DFT results

With PBE0-D3(BJ) on r2SCAN+rVV10 geometries, we obtain for the reaction Si-N + NH3 → Si-NH2 + H-N of one molecule with one Si-N bond in hydrogenated amorphous silicon carbonitride (SiCN:H) with 39% H (modelled as Si36N22C28H54) (at one 1.77 Å bond picked for a low transition state, with the attacked Si bonded to 2 N and 2 C, and the leaving N to 1 H and 2 Si at angles of 116° and 118° to the bond) (remark: not checked against measurements; the glass is a bond-switching model) an energy of the molecule beside the bond before it reacts (relative to the free gas and the empty glass) of -0.45 eV.
With PBE0-D3(BJ) on r2SCAN+rVV10 geometries, we obtain for the reaction Si-O + HCl → Si-Cl + H-O of one molecule with one Si-O bond in porous organosilicate glass (SiCOH) with two methyl groups to three Si (modelled as Si27C18O45H54) (at one 1.63 Å bond picked for a low transition state, with the attacked Si bonded to 3 O and 1 C, and the leaving O to 2 Si at an angle of 144° to the bond) (remark: not checked against measurements; the glass is a bond-switching model) an energy of the molecule beside the bond before it reacts (relative to the free gas and the empty glass) of -0.32 eV.